Simulation summary

At the HSE level, La3Cr2N6 [I4/mmm] (remark: doubtful) shows a net magnetic moment of 0.26 μB per atom.
According to r²SCAN, HfTi2CrC4(010) [No. 12] (4.6 Å thin film) has a net magnetic moment of 0.09 μB per atom.
At the PBEsol+SOC level, PaCl4 [I41/amd] (remark: doubtful) shows a net magnetic moment of 0.10 μB per atom.
At the r2SCAN+rVV10 level, YScMn2CSi2(010) [No. 8] (3.7 Å thin film) shows a net magnetic moment of 1.06 μB per atom.
At the HSE level, Co3Ni(100) [No. 139] (3.5 Å thin film) shows a net magnetic moment of 1.66 μB per atom.
At the HSE level, Sc5CoAg4(110) [No. 123] (4.6 Å thin film) (remark: doubtful) shows a net magnetic moment of 0.01 μB per atom.
At the HLE16 level, copper niobate(100) [No. 2] (7.3 Å thin film) (remark: not the ground state) shows a net magnetic moment of 0.11 μB per atom.
According to r²SCAN, the (10-10) surface of RuCoNi2 [R-3m] (6.6 Å film) has a net magnetic moment of 0.98 μB per atom.
According to HSE, Mn2Ag2AlS6(010) [No. 12] (10.1 Å thin film) has a net magnetic moment of 0.64 μB per atom.
According to PBEsol+SOC, Ir3Co [No. 166] has a net magnetic moment of 0.39 μB per atom.
According to GGA-PBEsol, SmCoGe [Pnma] has a net magnetic moment of 1.77 μB per atom.
At the r²SCAN level, Mn5Ga6(001) [No. 71] (11.8 Å thin film) shows a net magnetic moment of 1.58 μB per atom.
According to HISS, NiSbO4 [I41md] has a net magnetic moment of 0.17 μB per atom.
According to GGA-PBEsol, the (110) surface of FePt4Zn [P4/mmm] (3.9 Å film) has a net magnetic moment of 0.64 μB per atom.
According to HISS, SrCuMnGe2(100) [No. 119] (8.4 Å thin film) has a net magnetic moment of 0.80 μB per atom.
According to r2SCAN+rVV10, Co3Cu(11-20) [No. 166] (4.9 Å thin film) has a net magnetic moment of 1.42 μB per atom.
At the r²SCAN level, Co2Pt2Ni3(11-20) [No. 166] (5.2 Å thin film) shows a net magnetic moment of 1.04 μB per atom.
At the PBEsol+SOC level, the (110) surface of B2 ZrCo [Pm-3m] (6.7 Å film) (remark: not the ground state) shows a net magnetic moment of 0.04 μB per atom.
According to r2SCAN+rVV10, sodium nickel oxide [No. 14] has a net magnetic moment of 0.25 μB per atom.
At the vdW-DF-cx level, L12 CrPt3(311) [No. 221] (5.8 Å thin film) shows a net magnetic moment of 0.73 μB per atom.
At the vdW-DF-cx level, a (001) surface slab of chromium tetraphosphide (~11 Å thick) shows a net magnetic moment of 0.11 μB per atom.
At the PBEsol+SOC level, Co3GaAl2(110) [No. 123] (4.0 Å thin film) (remark: doubtful) shows a net magnetic moment of 0.31 μB per atom.
At the GGA-PBEsol level, GdGa2 [No. 191] shows a net magnetic moment of 2.38 μB per atom.
According to r²SCAN, IrNi5(010) [No. 38] (6.4 Å thin film) has a net magnetic moment of 0.83 μB per atom.